{"formula": "CdGa2SiN4", "sg": "I-42m", "case": "(102) surface", "xc": "r²SCAN", "surface energy per unit area [J/m2]": 1.9}
{"formula": "LiSc(CN₂)₂", "sg": "Pbcn", "xc": "r²SCAN+rVV10", "mean atomic volume [Å^3/atom]": 11}
{"formula": "BaCu₂Ga", "sg": "R-3m", "case": "(10-17) surface plane", "xc": "r²SCAN+rVV10", "surface energy per unit area [J/m2]": 1.0}
{"formula": "CoSn₂", "sg": "I4/mcm", "case": "(112) surface plane", "xc": "r²SCAN", "workfunction [eV]": 4.4}
{"formula": "VNi₆Ge", "sg": "P4/mmm", "xc": "r²SCAN", "shear modulus [GPa]": 76, "Young's modulus E [GPa]": 204}
{"formula": "CdZn₄O₅", "sg": "Cmc2₁", "xc": "r²SCAN", "mean atomic volume [Å^3/atom]": 13}
{"formula": "Pt₂Au₃", "sg": "R-3m", "xc": "r²SCAN+rVV10", "enthalpy of formation [eV/atom]": 0.0}
{"formula": "NiIr3", "sg": "I4/mmm", "case": "(111) surface", "xc": "r²SCAN", "surface energy per unit area [J/m2]": 2.7}
{"formula": "Tl₂CeAg₂Te₄", "sg": "C2/m", "xc": "r²SCAN+rVV10", "enthalpy of formation [eV/atom]": -0.7}
{"formula": "Ti5Rh6Al", "sg": "Immm", "xc": "r²SCAN", "volumetric mass density [g/cm³]": 8.44, "energy relative to the most stable decomposition products [meV per atom]": 14, "cohesive energy (E_coh) [eV/atom]": 5.86, "density of states at the Fermi level [per eV per atom]": 0.67}
{"formula": "Tl₄Zn₃F₁₀", "sg": "I4/mmm", "xc": "r²SCAN+rVV10", "enthalpy of formation [eV/atom]": -2.3}
{"formula": "Zr₂ZnAl₃", "sg": "Cmmm", "xc": "r²SCAN", "enthalpy of formation [eV/atom]": -0.5}